Computed values

Calculations on HfNCl/GeSe bilayer with r2SCAN+rVV10 with HSE06 band edges (remark: this method failed a lab check: barrier for holes) yield a valence band offset ΔEv (positive if lower in HfNCl) of 2.48 eV.